## RaClF (P4/nmm, #129)
r²SCAN with spin–orbit coupling results
valence-band split-off energy: 0.32 eV
spin-orbit-induced spin splitting in the valence band: 0.00 meV
k-linear spin-splitting coefficient of the valence band: 0.00 eV Å
energy separation of the spin-split conduction bands: 0.00 meV
conduction-band spin-splitting coefficient α: 0.00 eV Å

## BaPd₃Te₂ (C2/m, #12)
r²SCAN results
dip position in the reflection spectrum: 740 nm
reflectance at the dip: 20 %

## Co2HfSi (Fm-3m)
r²SCAN with spin–orbit coupling results
net spin magnetization: 0.45 T

## Rh₅Ir₃ (Pmm2, #25)
r²SCAN results
density of electronic states at εF: 1.09 per eV per atom

## Y₅GaTe₄ (I4/m, #87)
r²SCAN+rVV10 results
average Y Bader charge: 1.65 e
average Ga Bader charge: -2.22 e
average Te Bader charge: -1.51 e

## Ca3Mn(SO4)2(OH)6·3H2O (P63/mmc)
HSE06 results
calculated min. direct gap: 4.67 eV

## MnRuP (Amm2, #38)
r²SCAN results
mean atomic volume: 12.7 Å³ per atom

## potassium hexafluororhenate(IV) (P4₂/mnm, #136)
r²SCAN results
electron density-of-states effective mass: 30 m₀
effective DOS Nc (T = 300 K): 4e+21 per cm³
energy offset of the next same-spin conduction band: 0.00 eV
energy of the opposite-spin conduction band minimum above the CBM: 1.04 eV
hole DOS mass mdh: 17 m₀
Nv at 300 K: 1.8e+21 per cm³

## Zr₄Ir₂In₅ (P2/m, #10)
r²SCAN results
average QTAIM atomic volume of Zr: 15.4 Å^3
average QTAIM atomic volume of Ir: 23.2 Å^3
average QTAIM atomic volume of In: 25.3 Å^3

## Sr₄Rh₂CuZn (P6̄m2, #187)
r²SCAN+rVV10 results
Zn NQCC (absolute value): 22.8 MHz
highest zero-field quadrupole resonance frequency of the Zn nuclei: 6.83 MHz

## Y2Ir4GeSi3 (P-4m2)
r²SCAN results
average Y Bader charge: 1.83 e
average Ir Bader charge: -1.81 e
average Ge Bader charge: 0.35 e
average Si Bader charge: 1.08 e

## Ba₂Ta₂O₇ (C2/m, #12)
r²SCAN shifted to the HSE06 gap results
zero-frequency electronic refractive index: 1.75
ion-clamped dielectric constant: 3.06
real part of the complex refractive index at 589 nm: 1.78
static electronic birefringence: 0.057
Δn at 589 nm: 0.060
Abbe value: 43

## BaMg₄Ag₂ (P4₂/mnm, #136)
r²SCAN results
dip position in the reflection spectrum: 640 nm
reflectance at the dip: 69 %

## Y₂O(CN₂)₂ (C2/c, #15)
r²SCAN results
principal component of the electric field gradient at the yttrium site: 8.10 ×10²¹ V/m²
electric field gradient asymmetry η at the yttrium nucleus: 0.73
principal component of the electric field gradient at the carbon site: -4.28 ×10²¹ V/m²
electric field gradient asymmetry η at the carbon nucleus: 0.10
principal component of the electric field gradient at the oxygen site: -1.78 ×10²¹ V/m²
electric field gradient asymmetry η at the oxygen nucleus: 0.14

## Y₄Ni₃Si (Pmm2, #25)
r²SCAN results
nearest-neighbour spacing d(Ni–Ni): 2.43 angstrom
shortest Ni–Si bond length: 2.44 angstrom
shortest Y–Ni bond length: 2.89 angstrom

## RbLiTeS₃ (Cmcm, #63)
HSE06 results
calculated min. direct gap: 0.59 eV
calculated SOC-corrected band gap: 0.27 eV
calculated lowest direct bandgap including spin-orbit interaction: 0.54 eV

## AlTi₂V₂S₈ (Imm2, #44)
r²SCAN results
Al 3p PDOS per atom integrated over occupied states: 1.6
Ti 3d PDOS per atom integrated over occupied states: 2.6
band center ε_3d − E_VBM of occupied Ti states: -3.26 eV
V 3d PDOS per atom integrated over occupied states: 3.7
band center ε_3d − E_VBM of occupied V states: -2.01 eV
S 3p PDOS per atom integrated over occupied states: 4.6

## WCrAl (P3m1, #156)
r²SCAN results
plasma frequency: 1.28 eV
square root of the mean-square Fermi velocity: 3.26 ×10⁵ m/s
ρλ: 102 ×10⁻¹⁶ Ω m²
lowest free-carrier plasma energy: 1.01 eV
ħω_p (max): 1.40 eV
ρλ product along the best axis: 89.5 ×10⁻¹⁶ Ω m²

## Mn₂Co₂GeSi (Pmc2₁, #26)
r²SCAN results
Mn 3d PDOS per atom integrated over occupied states: 5.7
band center ε_3d − EF of occupied Mn states: -2.95 eV
Co 3d PDOS per atom integrated over occupied states: 8.0
band center ε_3d − EF of occupied Co states: -2.17 eV
Ge 4s PDOS per atom integrated over occupied states: 1.5
band center ε_4s − EF of occupied Ge states: -9.94 eV

## LaY₂Te₄ (Cmcm, #63)
r²SCAN+rVV10 results
density of states at the Fermi energy including spin-orbit interaction: 0.40 per eV per atom

## PaPdSi (P3m1)
r²SCAN results
density of states at the Fermi energy including spin-orbit interaction: 1.01 per eV per atom

## PtAuBi6 (R-3)
r²SCAN+rVV10 results
volume-specific absorption cross-section σ_abs/V of a small sphere in H₂O (400–700 nm): 11 μm²/μm³
volume-specific absorption cross-section σ_abs/V of a small sphere in H₂O (700–1350 nm): 2.5 μm²/μm³

## Sc₃PdAl₃Ge₂ (P6̄2m, #189)
r²SCAN results
principal component of the electric field gradient at the scandium site: 0.39 ×10²¹ V/m²
electric field gradient asymmetry η at the scandium nucleus: 0.21
Sc NQCC (absolute value): 2.10 MHz
highest zero-field quadrupole resonance frequency of the Sc nuclei: 0.447 MHz
principal component of the electric field gradient at the palladium site: -0.50 ×10²¹ V/m²
electric field gradient asymmetry η at the palladium nucleus: 0.00

## Sc₅SbTe₅ (C2/m, #12)
r²SCAN+rVV10 results
Te 5s PDOS per atom integrated over occupied states: 1.7
band center ε_5s − EF of occupied Te states: -12.17 eV
Te 5p PDOS per atom integrated over occupied states: 4.7
band center ε_5p − EF of occupied Te states: -3.78 eV

## CuCo2Fe3(PO4)6 (R3)
r²SCAN+U results
mean atomic volume: 11.7 Å³ per atom

## RhZn₂Al₆ (P6̄2m, #189)
r²SCAN results
unscreened Drude plasma energy: 6.26 eV
minimum unscreened plasma energy over polarizations: 4.99 eV
lowest plasmon frequency: 16.82 eV
plasmonic FOM (−Re ε/Im ε) at 633 nm: 0.12
solar absorptance αs (opaque): 30 %
daylight transmittance of a 10 nm film: 9 %

## Hf6CoZn2 (P-62m)
r²SCAN results
Co atomic magnetic moment μ(Co): 0.04 Bohr magnetons

## Hg3Tl6Se2S (C2/m)
r²SCAN+rVV10 results
average QTAIM atomic volume of Hg: 31.7 Å^3
average QTAIM atomic volume of Tl: 28.2 Å^3
average QTAIM atomic volume of Se: 32.3 Å^3
average QTAIM atomic volume of S: 28.2 Å^3

## Li4InBr5 (P3m1)
r²SCAN+rVV10 results
effective mass of electrons: 0.99 m₀

## Ga3O3N (R-3m)
r²SCAN results
principal component of the electric field gradient at the oxygen site: 5.89 ×10²¹ V/m²
electric field gradient asymmetry η at the oxygen nucleus: 0.34
O NQCC (absolute value): 3.65 MHz
highest zero-field quadrupole resonance frequency of the O nuclei: 1.07 MHz
principal component of the electric field gradient at the nitrogen site: 2.69 ×10²¹ V/m²
electric field gradient asymmetry η at the nitrogen nucleus: 0.00

## K₄NaHg₃F₁₂ (Im3̄m, #229)
r²SCAN results
density of electronic states at εF: 0.26 per eV per atom

## Ag₅AuIn₂ (Pbam, #55)
r²SCAN results
Ag 4d PDOS per atom integrated over occupied states: 9.8
band center ε_4d − EF of occupied Ag states: -5.11 eV
Au 5d PDOS per atom integrated over occupied states: 9.7
band center ε_5d − EF of occupied Au states: -4.82 eV
In 5s PDOS per atom integrated over occupied states: 1.4
band center ε_5s − EF of occupied In states: -6.03 eV